Relaxed structures from a DFT study of the gas-phase oxidative addition Co(CO)3 + HBr → CoHBr(CO)3

They can include metastable forms and fragments. Learned potentials proposed many of the starting structures.

A free molecule (1 Br, 3 C, 1 Co, 1 H and 3 O atoms, doublet), relaxed in ωB97X-D3(BJ):
9
pbc="F F F"
Co 0.193 0.207 0.154
Br -0.989 0.755 2.106
C -1.035 -1.027 -0.692
O -1.788 -1.74 -1.138
C -0.293 1.749 -0.736
O -0.578 2.694 -1.287
C 1.291 -1.014 0.996
O 1.977 -1.755 1.503
H 1.222 0.132 -0.907

The reactants' complex (1 Br, 3 C, 1 Co, 1 H and 3 O atoms, doublet), relaxed in ωB97X-D3(BJ):
9
pbc="F F F"
Co -0.119 0.099 0.153
C 0.483 -1.54 -0.446
O 0.865 -2.55 -0.814
C -0.706 0.85 -1.389
O -1.145 1.233 -2.373
C -1.36 -0.439 1.365
O -2.186 -0.825 2.054
Br 1.792 1.178 1.232
H 2.377 1.994 0.218
